Computed values

Q: What does r2SCAN meta-GGA give for K impurity at the Σ9 (221)[1-10] symmetric tilt grain boundary in face-centered cubic Au (solute on the Au site 1.8 Å away from the interface plane, boundary area of 0.77 nm² per solute atom) (remark: this method missed its lab check)?
A: The ΔE_seg (bulk Au substitutional reference, negative = exothermic segregation) is -0.41 eV.